{"compound": "TlSbO₂", "space_group": "P2/c", "method": "Meep, on r2SCAN with the gap of HSE06", "248 nm extinction ratio as a wire-grid polarizer [dB]": 42.4, "wire-grid transmittance T at λ = 248 nm [%]": 43}
{"compound": "AgCdP", "space_group": "F-43m", "method": "Meep, on r2SCAN", "248 nm extinction ratio as a wire-grid polarizer [dB]": 31.0, "wire-grid transmittance T at λ = 248 nm [%]": 48}